gas-phase OH⁺ formation via e⁻ + GeCl(OH)2 → GeCl(OH) + OH⁺ + 2e⁻ by ωB97M-V//ωB97X-D3(BJ) (remark: not checked against measurements) → 0 K thermochemical threshold energy 14.98 eV
the gas-phase ion-pair formation e⁻ + ZnMe(hfac) → ZnMe⁺ + hfac⁻ + e⁻, hfac: hexafluoroacetylacetonato by r2SCAN-D4//ωB97X-D3(BJ) (remark: not checked against measurements) → 0 K thermochemical threshold energy 7.83 eV